Calculations on Ge5Sn2C5 [Pm] with PBE+D3(BJ) yield a ΔHf of 0.7 eV per atom.
With GGA-PBE, we obtain for the (001) surface of SnSi [Pmma] (12.2 Å film, hydrogen-capped) a surface formation energy with respect to the bulk and H₂ molecules of 0.837 J/m^2.